Computed values

When the reaction C-H* + RuO4 → C-(RuO4·H)* at a full inhibitor layer of (dimethylamino)trimethylsilane (bound by SiMe3(NMe2) + H* → SiC3H9* + C2H7N; 0.7 per nm²) on methylated a-SiO2 slab modeling SiOCH, bearing 2.8 Si-CH3 groups and 1.4 OH groups per nm² (1.45 nm² surface unit cell, gas-phase pressure of 10 Pa) is calculated with transition-state theory on optB88-vdW//r²SCAN+rVV10 (remark: not checked against measurements; one patch of a glass that a learned potential made; the product can fall back, so it assumes a further step that takes 1 s; the slab may have a lower form; with estimated vibrations), the log10 of the net rate per site in s⁻¹, ignoring competing reactions (150 °C) is -7.5, the log10 of the net rate per site in s⁻¹, ignoring competing reactions (250 °C) is -6.8 and the log10 of the net rate per site in s⁻¹, ignoring competing reactions (350 °C) is -7.7. When the reaction O-H* + MoO2Br2 → O-MoO2Br* + HBr at a full inhibitor layer of bis(dimethylamino)dimethylsilane (bound by SiMe2(NMe2)2 + H* → SiC4H12N* + C2H7N; 1.8 per nm²) on amorphous Al2O3 with 7.2×10¹⁴ OH/cm² (1.11 nm² surface unit cell, gas-phase pressure of 10 Pa) is calculated with transition-state theory on r²SCAN+rVV10 (remark: not checked against measurements; an unconfirmed saddle; one patch of a glass that a learned potential made; the slab has a lower form; with estimated vibrations), the log10 of the net rate per site in s⁻¹, ignoring competing reactions (250 °C) is 2.6, the log10 of the net rate per site in s⁻¹, ignoring competing reactions (400 °C) is 1.9 and the log10 of the net rate per site in s⁻¹, ignoring competing reactions (550 °C) is 1.5. When the reaction O-H* + Ru(EtCp)2 → O-Ru(EtCp)* + EtCpH (Ru(EtCp)2 = bis(ethylcyclopentadienyl)ruthenium) at a full inhibitor layer of ethanol (bound by EtOH + OH* → C2H5O* + H2O; 5.9 per nm²) on amorphous HfO2 with 6.7×10¹⁴ OH/cm² (1.19 nm² surface unit cell, gas-phase pressure of 10 Pa) is calculated with transition-state theory on HSE06-D3(BJ)//r²SCAN+rVV10 (remark: not checked against measurements; from a constrained structure, not a true saddle; one patch of a glass that a learned potential made; the final products' energy is unknown; with estimated vibrations), the log10 of the net rate per site in s⁻¹, ignoring competing reactions (150 °C) is -78.4, the log10 of the net rate per site in s⁻¹, ignoring competing reactions (250 °C) is -63.8 and the log10 of the net rate per site in s⁻¹, ignoring competing reactions (350 °C) is -53.8. We ran transition-state theory on optB88-vdW//r²SCAN+rVV10 on the reaction Ru(EtCp)(dmpd) → C14H19Ru* + H* (by C-H scission; Ru(EtCp)(dmpd) = (2,4-dimethylpentadienyl)(ethylcyclopentadienyl)ruthenium) at a full inhibitor layer of 3-hexyne (bound by hexyne → C6H9* + ½ H2; 3.2 per nm²), less one molecule per cell, on bare Ru(0001) (1.57 nm² cell, gas at 10 Pa) (remark: not checked against measurements; an unconfirmed saddle; assumes that the H is carried off; with estimated vibrations) and found that its log10 of the net rate per site in s⁻¹, ignoring competing reactions (150 °C) is -8.9, its log10 of the net rate per site in s⁻¹, ignoring competing reactions (250 °C) is -7.4 and its log10 of the net rate per site in s⁻¹, ignoring competing reactions (350 °C) is -6.3. When the reaction C4H10N* → C4H9* + HN* at a full inhibitor layer of butylamine (bound by BuNH2 → C4H10N* + ½ H2; 6.1 per nm²) on clean W(110) (supercell area of 1.48 nm²) is calculated with transition-state theory on optB88-vdW//r²SCAN+rVV10 (remark: r2SCAN+rVV10 missed its lab check on layers' densities and losses; the loss may only thin the layer; the product can fall back, so it assumes a further step that takes 1 s; the products may lie far above their lowest places; with estimated vibrations), the log10 of the net rate per site in s⁻¹, ignoring competing reactions (150 °C) is -2.1, the log10 of the net rate per site in s⁻¹, ignoring competing reactions (250 °C) is 0.9, the log10 of the net rate per site in s⁻¹, ignoring competing reactions (350 °C) is 2.7 and the log10 of the net rate per site in s⁻¹, ignoring competing reactions (450 °C) is 2.7. When the reaction MoOF3* + H2 → MoHOF2* + HF on β-Si3N4(0001) with 6.0 OH and 6.0 NH per nm², carrying the product of O-H* + MoOF4 → O-MoOF3* + HF (1.50 nm² cell, gas at 10 Pa) is calculated with transition-state theory on HSE06-D3(BJ)//r²SCAN+rVV10 (remark: not checked against measurements; the precursor's own reaction is doubtful; the slab has a lower form), the log10 of the net rate per site in s⁻¹, ignoring competing reactions (150 °C) is -15.9, the log10 of the net rate per site in s⁻¹, ignoring competing reactions (250 °C) is -12.4, the log10 of the net rate per site in s⁻¹, ignoring competing reactions (350 °C) is -10.0 and the log10 of the net rate per site in s⁻¹, ignoring competing reactions (450 °C) is -8.3. We ran transition-state theory on rev-vdW-DF2//r²SCAN+rVV10 on the reaction AlMe2(OiPr) → AlMe2* + OiPr* (AlMe2(OiPr) = isopropoxodimethylaluminium) on clean Cu(111) (0.88 nm² surface unit cell, gas-phase pressure of 10 Pa) (remark: this method missed its lab check on sticking probabilities; the product can fall back, so it assumes a further step that takes 1 s; with estimated vibrations) and found that its log10 of the net rate per site in s⁻¹, ignoring competing reactions (150 °C) is -9.4, its log10 of the net rate per site in s⁻¹, ignoring competing reactions (250 °C) is -10.4, its log10 of the net rate per site in s⁻¹, ignoring competing reactions (350 °C) is -11.1 and its log10 of the net rate per site in s⁻¹, ignoring competing reactions (450 °C) is -11.5.